When a Ga atom (bonded to 4 O; 3.10 Å from the defect) at interstitial H (charge -1; as a hydroxyl; nearest metals Zn at 2.4 Å, In at 2.5 Å, Zn at 2.5 Å, Zn at 2.9 Å and Ga at 3.1 Å) in low-density a-InGaZnO₄ model with ρ = 4.75 g·cm⁻³ is calculated with r2SCAN meta-GGA (remark: such values missed their lab check; a learned potential made the glass; metals trap two of the electrons, and in HSE06 such forms are almost never as stable as charge +1), the ⁷¹Ga C_Q is -22.4 MHz and the η (EFG) is 0.22.